| Compound | System | Theory | Remark | Result |
|---|---|---|---|---|
| aqueous H2O2/F⁻ oxidation of the Ge-Si bond in a GeH3-SiH3 cluster representing SiGe | 3 further explicit waters, etchant at 1 mol/L, its parts already together, multistep oxidation | r2SCAN-D4/SMD//B3LYP-D4 | this method missed its lab check | reactant-complex free energy at 25 °C, referenced to the free reactants 25.0 kJ/mol; free energy of the Si–F bond-forming transition state TS1 relative to the isolated reactants at 25 °C 49.3 kJ/mol; relative Gibbs free energy of Int1 (bond unbroken, 25 °C, separated reactants = 0) 41.6 kJ/mol; ΔG(INT2) vs. separated reactants (bond broken, site left vacant, 25 °C) 57.8 kJ/mol; ΔG_IM3 relative to the separated reactants, broken bond left unreplaced, 25 °C 50.8 kJ/mol; Gibbs energy of the fourth transition state relative to the separated reactants (Ge-O forms and O-O breaks, 25 °C) 63.2 kJ/mol |
| a-MgSiO3 | one Ar atom, at one cell's lowest site, centred 2.56 Å from the nearest atom of the undisturbed glass, closest contact Ar to Mg 2.56 Å | rev-vdW-DF2 on r2SCAN+rVV10 geometries | not checked against measurements; a learned potential made the glass; bonds of the glass change | incorporation energy relative to the isolated gas species (negative if bound) 0.47 eV |